Calculated properties

NaSn2 (C2/m)
functional: the study of doping limits (r2SCAN, against HSE06's band edges)
n-type doping limit below the conduction band minimum: -0.33 eV
p-type Fermi-level pinning energy above the valence-band maximum: -0.23 eV

orthorhombic ScSe$_{3}$ (Cmcm)
functional: hybrid DFT (HSE06)
theoretical E$_{g}$: 0.0 eV

hexagonal MnCu$_{4}$In(10$\bar{1}$0) surface (P6$_{3}$mc)
functional: DFT (r2SCAN)
ΔE$_{ads}$(H$_{2}$O) at the r²SCAN level: -0.70 eV
ΔE$_{ads}$(NH$_{3}$) at the r²SCAN level: -1.00 eV
r2SCAN adsorption energy difference (H$_{2}$O minus NH$_{3}$): 0.298 eV

hexagonal Au$_{2}$Ga$_{2}$Sn (P6$_{3}$/mmc)
functional: DFT (r2SCAN)
density: 10.62 g/cm³
E$_{compound}$ − E$_{competing}$ phases: -10 meV/atom
cohesive energy per atom: 3.35 eV/atom
total density of states (TDOS) at E$_{F}$: 0.31 per eV per atom